DFT results

r2SCAN+rVV10 predicts that the ruthenium antimonide RuSb$_{4}$ (C2/c) has a density of states at the Fermi energy including spin-orbit interaction of 0.04 per eV per atom.

DFT-r2SCAN predicts that HfFe3Co8Ga4 (R-3m) has a density of states at the Fermi energy including spin-orbit interaction of 0.42 per eV per atom.

DFT-r2SCAN predicts that Sc$_{2}$TeSe (R$\bar{3}$m) has a density of states at the Fermi energy including spin-orbit interaction of 0.56 per eV per atom.

DFT-r2SCAN predicts that Cu$_{2}$HfIn intermetallic (Fm$\bar{3}$m) has a density of states at the Fermi energy including spin-orbit interaction of 0.30 per eV per atom.

DFT-r2SCAN predicts that TaMn$_{2}$ intermetallic (Fd$\bar{3}$m) has a density of states at the Fermi energy including spin-orbit interaction of 0.88 per eV per atom and a cohesive energy including spin-orbit coupling of 4.72 eV/atom.

DFT-r2SCAN predicts that Au2AgIn (Pmmn) has a density of states at the Fermi energy including spin-orbit interaction of 0.29 per eV per atom.

DFT-r2SCAN predicts that PtAl$_{3}$ intermetallic (Cmcm) has a density of states at the Fermi energy including spin-orbit interaction of 0.27 per eV per atom and a cohesive energy including spin-orbit coupling of 4.65 eV/atom.

DFT-r2SCAN gives TaNb12Sn3 (Pmmm) a density of states at the Fermi energy including spin-orbit interaction of 1.02 per eV per atom.

DFT-r2SCAN gives the potassium actinium cadmium oxide K$_{4}$Ac$_{3}$CdO$_{8}$ (C2/m) a density of states at the Fermi energy including spin-orbit interaction of 0.55 per eV per atom.

DFT-r2SCAN predicts that the barium palladium bismuth phosphide Ba$_{2}$Pd$_{6}$BiP (Pmmn) has a density of states at the Fermi energy including spin-orbit interaction of 0.44 per eV per atom.

DFT-r2SCAN gives La$_{2}$Co$_{3}$Sn intermetallic (R$\bar{3}$m) a density of states at the Fermi energy including spin-orbit interaction of 0.74 per eV per atom.

DFT-r2SCAN gives In6Ga8Sn (R-3) a density of states at the Fermi energy including spin-orbit interaction of 0.40 per eV per atom.

DFT-r2SCAN predicts that the lanthanum rhodium gallium antimonide La$_{2}$Rh$_{4}$GaSb$_{3}$ (P$\bar{4}$m2) has a density of states at the Fermi energy including spin-orbit interaction of 0.59 per eV per atom.

DFT-r2SCAN predicts that Pu$_{3}$Ga$_{4}$Al$_{7}$ intermetallic (C2/m) has a density of states at the Fermi energy including spin-orbit interaction of 0.71 per eV per atom.

DFT-r2SCAN predicts that Mg$_{3}$In$_{2}$Sn$_{4}$ intermetallic (C2/m) has a density of states at the Fermi energy including spin-orbit interaction of 0.42 per eV per atom.

r2SCAN+rVV10 predicts that the platinum rhodium selenide Pt$_{5}$RhSe$_{12}$ (C2/m) has a density of states at the Fermi energy including spin-orbit interaction of 0.20 per eV per atom.

r2SCAN+rVV10 gives Ag$_{2}$TeSe (P1) a density of states at the Fermi energy including spin-orbit interaction of 0.53 per eV per atom.

DFT-r2SCAN predicts that the barium hafnium nitride BaHf$_{3}$N$_{4}$ (P6$_{3}$/mmc) has a density of states at the Fermi energy including spin-orbit interaction of 0.26 per eV per atom.

DFT-r2SCAN predicts that Ni$_{3}$Sb$_{2}$S$_{2}$ (C2/m) has a density of states at the Fermi energy including spin-orbit interaction of 0.29 per eV per atom.

DFT-r2SCAN predicts that Ba$_{2}$MgAl$_{3}$Sn$_{4}$ intermetallic (P$\bar{4}$m2) has a density of states at the Fermi energy including spin-orbit interaction of 0.28 per eV per atom.

DFT-r2SCAN gives MgVRhIr (F-43m) a density of states at the Fermi energy including spin-orbit interaction of 0.82 per eV per atom and a cohesive energy including spin-orbit coupling of 4.97 eV/atom.

DFT-r2SCAN predicts that the scandium gold silicide Sc$_{3}$Au$_{4}$Si$_{4}$ (Immm) has a density of states at the Fermi energy including spin-orbit interaction of 0.23 per eV per atom.

DFT-r2SCAN predicts that Ca$_{2}$Ir$_{2}$In$_{3}$ intermetallic (C2/m) has a density of states at the Fermi energy including spin-orbit interaction of 0.46 per eV per atom.

DFT-r2SCAN predicts that the palladium gold germanide PdAuGe$_{2}$ (P$\bar{3}$m1) has a density of states at the Fermi energy including spin-orbit interaction of 0.29 per eV per atom.

DFT-r2SCAN gives the silver bismuth sulfide Ag$_{3}$Bi$_{4}$S$_{8}$ (C2/m) a density of states at the Fermi energy including spin-orbit interaction of 0.35 per eV per atom.

DFT-r2SCAN predicts that HfZn$_{2}$Ga$_{2}$ intermetallic (Cmcm) has a density of states at the Fermi energy including spin-orbit interaction of 0.28 per eV per atom.

DFT-r2SCAN gives Sr$_{2}$Rh$_{3}$PdSn$_{4}$ intermetallic (P$\bar{4}$m2) a density of states at the Fermi energy including spin-orbit interaction of 0.67 per eV per atom.

DFT-r2SCAN predicts that MnPt$_{5}$Cu$_{2}$ intermetallic (I4/mmm) has a density of states at the Fermi energy including spin-orbit interaction of 0.68 per eV per atom and a cohesive energy including spin-orbit coupling of 4.90 eV/atom.

DFT-r2SCAN predicts that Pt$_{2}$CuAu$_{6}$ intermetallic (C2/m) has a density of states at the Fermi energy including spin-orbit interaction of 0.36 per eV per atom.

DFT-r2SCAN predicts that Ti$_{2}$Ta$_{2}$Rh intermetallic (I4/mmm) has a density of states at the Fermi energy including spin-orbit interaction of 1.01 per eV per atom and a cohesive energy including spin-orbit coupling of 6.27 eV/atom.

DFT-r2SCAN gives the strontium iridium carbide Sr$_{3}$Ir$_{2}$C (C2/c) a density of states at the Fermi energy including spin-orbit interaction of 0.46 per eV per atom.

DFT-r2SCAN predicts that GdMgPt intermetallic (P$\bar{6}$2m) has a density of states at the Fermi energy including spin-orbit interaction of 0.65 per eV per atom.